r2SCAN run on Cs2RhF4Cl2 (I4/mmm), (100) surface, 6.9 Å film finished: γ_surf = 0.16 J/m²
r2SCAN run on Ge2C (I-4m2), (100) surface, 3.5 Å film finished: γ_surf = 1.14 J/m²
TPSS run on Al3PAs2 (Cmc2_1), (100) facet, 11.9 Å film (remark: doubtful: it includes the strain energy of another functional's geometry) finished: γ_surf = 0.69 J/m²
r2SCAN+rVV10 run on AgNiO2 (C2/m), (100) facet, 10.4 Å film (remark: doubtful: it includes the strain energy of another functional's geometry) finished: γ_surf = 0.24 J/m²
PBEsol+D3(BJ) run on Al2Si2O7 (P2_1/c), (010) facet, 14.0 Å film (remark: doubtful: it includes the strain energy of another functional's geometry) finished: γ_surf = 1.34 J/m²
PBEsol run on Heusler Ni2MnSn (Fm-3m), (110) facet, 6.3 Å film finished: γ_surf = 1.51 J/m²
PBEsol run on Y3PtAu2In3 (P-62m), (10-10) surface, 13.3 Å film finished: γ_surf = 1.48 J/m²
SevenNet-l3i5 (machine-learned potential) run on Ba2CuO4 (I4/mmm), (001) facet, 12.8 Å film finished: γ_surf = 0.29 J/m²
HSE06 run on Zr3TaC2N2 (R-3m), (11-20) facet, 4.8 Å film (remark: doubtful: it includes the strain energy of another functional's geometry) finished: γ_surf = 3.37 J/m²
HSEsol run on CaMgAu2 (R-3m), (11-20) facet, 11.6 Å film (remark: doubtful: it includes the strain energy of another functional's geometry) finished: γ_surf = 0.92 J/m²
LDA run on Ti3VC2Sb2 (P3m1), (11-20) facet, 6.4 Å film (remark: doubtful: it includes the strain energy of another functional's geometry) finished: γ_surf = 2.10 J/m²
r2SCAN+D3(BJ)-ATM run on Sr2Pt2In (C2/c), (100) facet, 14.9 Å film (remark: doubtful: it includes the strain energy of another functional's geometry) finished: γ_surf = 1.01 J/m²
SCAN+rVV10 run on NbMo6 (R-3m), (10-11) facet, 7.6 Å film (remark: doubtful: it includes the strain energy of another functional's geometry) finished: γ_surf = 3.58 J/m²
PET-OMAD-S (machine-learned potential) run on NbV2W3Mo6 (Cmmm), (010) surface, 9.4 Å film finished: γ_surf = 3.67 J/m²
MACE-MPA-0 (machine-learned potential) run on NiAgAl3 (R3m), (11-20) facet, 7.1 Å film finished: γ_surf = 1.05 J/m²
HSE06 run on Mg3Ga (Pm-3m), (311) surface, 11.7 Å film (remark: doubtful: it includes the strain energy of another functional's geometry) finished: γ_surf = 0.74 J/m²
PBEsol run on AuAlS2 (C2/c), (001) surface, 11.7 Å film finished: γ_surf = 0.39 J/m²
rSCAN run on SrS3 (Aea2), (100) facet, 16.9 Å film (remark: doubtful: it includes the strain energy of another functional's geometry) finished: γ_surf = 0.33 J/m²
PET-OMat-S (machine-learned potential) run on Pt2NiIn4 (R-3m), (10-11) surface, 7.2 Å film finished: γ_surf = 0.65 J/m²
HSE06 run on Y3PtAl3Si2 (P-62m), (10-10) surface, 11.8 Å film (remark: doubtful: it includes the strain energy of another functional's geometry) finished: γ_surf = 1.18 J/m²
r2SCAN run on CuNi3Sn2Sb (Cm), (010) facet, 9.9 Å film finished: γ_surf = 1.33 J/m²
HSE12s run on KNaLaNbO5 (P4/nmm), (100) facet, 8.6 Å film (remark: doubtful: it includes the strain energy of another functional's geometry) finished: γ_surf = 0.81 J/m²
HISS run on Ta3O7F (Cmmm), (010) facet, 5.3 Å film (remark: doubtful: it includes the strain energy of another functional's geometry) finished: γ_surf = 1.61 J/m²
r2SCAN+SOC run on Y4ZnAl3 (P4/mmm), (110) facet, 7.5 Å film finished: γ_surf = 1.20 J/m²
HSE06 run on Au2GeBi2 (P-1), (110) surface, 7.7 Å film (remark: doubtful: it includes the strain energy of another functional's geometry) finished: γ_surf = 0.32 J/m²
PBEsol run on SrRh2Ga2 (I4/mmm), (100) surface, 8.6 Å film finished: γ_surf = 1.47 J/m²
PBEsol+D3(BJ) run on SrAl2As2 (P6_3/mmc), (11-20) facet, 6.0 Å film (remark: doubtful: it includes the strain energy of another functional's geometry) finished: γ_surf = 1.16 J/m²
r2SCAN run on Ba4Bi2S (C2/m), (110) facet, 8.9 Å film finished: γ_surf = 0.38 J/m²
PET-OMat-S (machine-learned potential) run on AgZnVO4 (I-4), (100) facet, 7.6 Å film finished: γ_surf = 0.40 J/m²
HSE06 run on λ-MnO2, (001) facet, 4.0 Å film (remark: not the ground state) finished: γ_surf = 1.10 J/m²
r2SCAN run on TiNbSi4 (C2/m), (001) facet, 21.5 Å film finished: γ_surf = 1.59 J/m²
PET-OMat-S (machine-learned potential) run on Sc4Au2AgGa (R-3m), (11-20) facet, 11.9 Å film finished: γ_surf = 1.05 J/m²